Calculated properties

Task: estimate the SOGGA11 result for Ni6PtPd5Fe2Mn2 [Fmmm] (remark: doubtful: it includes the strain energy of another functional's geometry).
Answer: formation energy from the elements -0.13 eV atom⁻¹

Task: estimate the DFT (LDA) result for the Cd_Ge defect in inverse Heusler CoFe2Ge (on 1 of 8 sublattice sites) (remark: doubtful: it includes the strain energy of another functional's geometry).
Answer: substitution energy E_sub 2.03 eV

Task: estimate the DFT-PBEsol result for CuCs5Sb2 [R-3m].
Answer: theoretical band gap 0.93 eV

Task: estimate the DFT-HSE06 result for the Sb_Bi defect (site 1 of 2) in a sheet of SnGeBi4Te8 (25% Sb doping).
Answer: IP 5.17 eV

Task: estimate the DFT-HSE06 result for the Ru_P⁰ defect (6-fold site) in Ru6ScP4 [P-6m2] (33-atom cell, μi = μi(pure element)) (remark: doubtful: it includes the strain energy of another functional's geometry).
Answer: formation energy 3.96 eV

Task: estimate the N12 result for the Cd_Ag defect in AgRaSF [P4/nmm] (on 1 of 8 sublattice sites).
Answer: substitution energy E_sub 0.68 eV

Task: estimate the MACE-MPA-0 (machine-learned potential) result for the (10-10) surface of Hf3Cu4Si2 [P-62m] (21.6 Å film).
Answer: specific surface energy 2.10 J/m²

Q: What does DFT-HSE06 give for AlGa2P3 [Cc]?
A: The theoretical band gap is 2.29 eV.

Q: What does SevenNet-0 (machine-learned potential) give for Hg3CdSTe3 [Pmm2]?
A: The mean atomic volume is 34.1 Å³/atom.

Task: estimate the DFT-HSE06 result for the (001) surface of Ta4Mo [I4/mmm] (8.2 Å film).
Answer: E_vac − EF 3.93 eV

Task: estimate the DFT-PBEsol result for a neutral Xe interstitial in HfZrGe2As2 [P4mm] (24-atom cell).
Answer: DOS within ~0.4 eV of EF 0.320 states/eV per atom

Q: What does HSE06+D3 give for a 2D form of ReMoTaSe6 [Cm] (1-layer)?
A: The theoretical band gap is 1.52 eV.

Q: What does DFT-PBEsol give for Cu3SrGe2 [C2/m]?
A: The formation energy from the elements is -0.29 eV atom⁻¹.

Task: estimate the BEEF-vdW result for the V_Co⁰ defect in Bi2CoTi4 [C2/c] (28-atom cell, μi = μi(pure element)) (remark: doubtful: it includes the strain energy of another functional's geometry).
Answer: formation energy 2.81 eV

Task: estimate the DFT-PBEsol result for GaIn3PAs3(11-20) [P3m1] (6.3 Å slab).
Answer: theoretical minimum direct energy gap 0.950 eV

Q: What does DFT-r2SCAN give for the v_Ca⁰ defect in VCaB4 [P6/mmm] (supercell of 24 atoms) (remark: doubtful: the cell, or its vacuum, may be too small for this result)?
A: The average displacement of first-nearest-neighbor atoms away from the defect site is 0.006 Å and the maximum atomic displacement in the host lattice is 0.026 Å.

Task: estimate the DFT-PBEsol result for the Li_Ge defect in Co2MnGe [Fm-3m] (on 1 of 8 sublattice sites).
Answer: DOS within ~0.4 eV of EF 0.461 states/eV per atom, spin polarization ratio near the Fermi energy 69.95 %, net spin magnetisation per cell 37.03 μ_B and maximum local spin moment 2.843 μ_B

Q: What does HISS give for a film with its surfaces parallel to the (010) planes of Al4RhIr (~7 Å thick, indexed on the ordered crystal's axes, outermost Al replaced by Pt)?
A: The theoretical band gap is 0.00 eV.

Q: What does SevenNet-0 (machine-learned potential) give for the V_O⁰ defect in HfYBa2O6 [Fm-3m] (40-atom cell, μi = μi(pure element))?
A: The formation energy is -0.30 eV.

Task: estimate the PET-MAD-S 1.6 (machine-learned potential) result for RaI4(100) [P-1] (5.8 Å slab).
Answer: specific surface energy 0.16 J/m²

Q: What does DFT-HSE06 give for AgSrBa2(100) [Pnma] (4.2 Å slab)?
A: The E_vac − EF is 2.32 eV.

Q: What does HISS give for Pb3MgS3Se(010) [Cm] (6.1 Å slab)?
A: The IP is 5.20 eV.

Task: estimate the DFT-HSE06 result for the Cd_Ga defect in GaAu2Sr5 [Fmmm] (on 1 of 4 sublattice sites).
Answer: DOS within ~0.4 eV of EF 0.610 states/eV per atom

Q: What does WC give for Al2Ta3(100) [P4/mbm] (13.8 Å slab) (remark: doubtful: it includes the strain energy of another functional's geometry)?
A: The specific surface energy is 2.84 J/m².

Task: estimate the DFT-HSE06 result for D023 Ag3Mg(100) (8.1 Å slab).
Answer: theoretical band gap 0.00 eV

Q: What does MS-PBEl give for the Ga_In⁰ defect (site 2 of 5) in GaIn5P2As4 [P3m1] (supercell of 36 atoms)?
A: The theoretical HOMO-LUMO energy gap ΔEHL is 0.000 eV.

Task: estimate the optB88-vdW result for the Sc_i⁰ defect in ScMg2SbO6 [R3] (40-atom cell, μi = μi(pure element)) (remark: doubtful: it includes the strain energy of another functional's geometry).
Answer: formation energy 0.39 eV

Q: What does optB88-vdW give for CuMg2(010) [Fddd] (8.9 Å slab) (remark: doubtful: it includes the strain energy of another functional's geometry)?
A: The specific surface energy is 1.17 J/m².

Q: What does HSEsol give for Ga2Ca2Sr [P4/mbm] (remark: doubtful)?
A: The DOS within ~0.4 eV of EF is 0.510 states/eV per atom.

Q: What does DFT-PBEsol give for the (010) surface of Ti4Fe2As3 [Amm2] (11.1 Å film)?
A: The magnetic moment is 0.36 Bohr magnetons per atom.

Task: estimate the DFT-r2SCAN result for GaIn3Zn4Zr8 [Immm].
Answer: theoretical band gap 0.00 eV

Q: What does DFT-r2SCAN give for the Sb_Te defect (site 1 of 4) in ZnCd4STe4 [R3m] (on 1 of 16 sublattice sites) (remark: doubtful: the moment doesn't fit the electron count, so bands are partly filled on this k-mesh)?
A: The theoretical maximum gap around the Fermi energy is 0.406 eV and the theoretical HOMO-LUMO energy gap ΔEHL is 0.000 eV.